We ran LAK on r2SCAN geometries on an O vacancy holding one H (charge 0; as H on metal; the missing O was bonded to 3 Ga; nearest metals Ga at 1.7 Å, Ga at 2.0 Å, Ga at 2.1 Å, Ga at 3.4 Å and Ga at 3.6 Å) in non-crystalline In–Ga–Zn oxide with [In]:[Ga]:[Zn] = 1:3:2 (remark: not checked against measurements; a learned potential made the glass; this form is never the stable one in HSE06) and found that its square root of the second central moment of the full EPR spectrum due to In, Ga and H hyperfine interactions is 78.8 mT, its rms width of the whole ESR spectrum from In, Ga and H hyperfine coupling with the dominant nucleus omitted is 34.1 mT and its spin participation number divided by the number of atoms in the cell (N ≈ 170) is 0.042.
We ran HSE06 + Boltzmann transport with a constant mean free path on niobium tetratelluride (No. 124) (r2SCAN structure) (remark: the same calculation in r2SCAN missed its lab check; without dispersion, so weakly bound layers or chains may lie too far apart; so anisotropic that a polycrystal's value can lie far from the mean) and found that its low-field Hall coefficient R0 for H ∥ a at T = 295 K is -8.13 ×10⁻¹⁰ m³/C, its low-field ordinary Hall coefficient RH at 295 K for B ∥ c is -31.0 ×10⁻¹⁰ m³/C and its 295 K ordinary Hall coeff. (low field, avg. over directions, − for electrons, + for holes) is -15.7 ×10⁻¹⁰ m³/C.